First-principles data

TPSS gives hexagonal ZrO (at 15 GPa) a density of states within about 0.2 eV of the Fermi level of 0.032 states/eV per atom.
BLYP gives cubic WNaF6 in No. 225 (remark: doubtful: the average over energy may be far from the value at the Fermi level itself, and can even change the other way) a density of states within about 0.2 eV of the Fermi level of 1.902 states/eV per atom.
HSEsol predicts that rhombohedral GaCu2AuLu4 in No. 166 has a volume of 20.2 Å³/atom.
r2SCAN predicts that orthorhombic AlIn3P2Sb2 in No. 38 (-2% uniaxial strain along [100]) has an energy relative to the unstrained cell of 3.070 meV/atom and a uniaxial stress, positive in tension of -1.714 GPa.
PBEsol predicts that orthorhombic AuBa2N in No. 63 (+2% biaxial strain in the (001) plane) has a volume of 26.5 Å³/atom.
r2SCAN+D3(BJ) predicts that monoclinic ReMoTaSe6 in No. 8 has a volume of 20.8 Å³/atom.
HSE06 predicts that orthorhombic AgSrAs in No. 71 has an energy of formation of -0.73 eV/atom.
r2SCAN predicts that tetragonal Ni3FeV2 in No. 123 (remark: doubtful: it includes the strain energy of another functional's geometry) has an energy of formation of -0.14 eV/atom.
rev-vdW-DF2 gives Bi4In4Se8TeS3 in Pm a mean electron mass of 0.12 m_e.
AM05 gives Sc2CrAu9 in P4/mmm a density of states within about 0.4 eV of the Fermi level of 0.623 states/eV per atom, a spin polarisation near the Fermi level of 3.50 % and a largest spin moment on one atom of 3.892 μB.
rev-vdW-DF2 gives orthorhombic MoWNb2Se8 in No. 25 (+0.75% uniaxial strain along [100]) a density of states within about 0.4 eV of the Fermi level of 0.432 states/eV per atom, an energy relative to the unstrained cell of 0.427 meV/atom and a uniaxial stress, positive in tension of 1.017 GPa.
r2SCAN gives orthorhombic HgZn2SSe2 in No. 36 a mean electron mass of 0.10 m_e.
r2SCAN-L predicts that tetragonal PtRuW2 in No. 123 (on the lattice of W2RuNi) has a mean Fermi velocity of 6.728 10⁵ m/s.
r2SCAN+D3(BJ) gives monoclinic Pt3Zr2SSe9 in No. 8 an energy of formation of -0.87 eV/atom.
PBEsol gives trigonal MoHfCN in No. 156 a density of states within about 0.2 eV of the Fermi level of 0.373 states/eV per atom.
HSE06+BSE gives CaGaF5 in C2/m a binding energy of the lowest direct exciton of 2.164 eV, an energy of the lowest bright exciton of 6.569 eV and a refractive index at 589 nm with excitons of 1.448.
BEEF-vdW predicts that SrCaSn4 in P2/m (remark: doubtful) has a density of states within about 0.2 eV of the Fermi level of 0.129 states/eV per atom.
SCAN predicts that orthorhombic AgKO2 in No. 47 (-1% biaxial strain in the (001) plane) has a volume of 15.3 Å³/atom.
PBEsol gives CsInVCl6 in P312 (spins up-down-up-down) a net moment of 0.00 μB/atom.
LAK predicts that rhombohedral AlCsS2 in No. 166 has an energy of formation of -1.26 eV/atom.
RS-DDH predicts that Sr4ZnCdSi4O2S12 in P-4 has a calculated band gap of 5.04 eV.
r2SCAN predicts that MnCo2InN in P4/mmm (-1.6% uniaxial strain along [001]) has a net moment of 1.05 μB/atom.
RS-DDH gives YBrClI in P-1 (-1% uniaxial strain along [010]) a calculated band gap of 4.15 eV.
PBEsol predicts that tetragonal WTiRb2N4 in No. 82 (remark: doubtful: the cell is unstable against strain in DFT) has a bulk modulus of 57 GPa.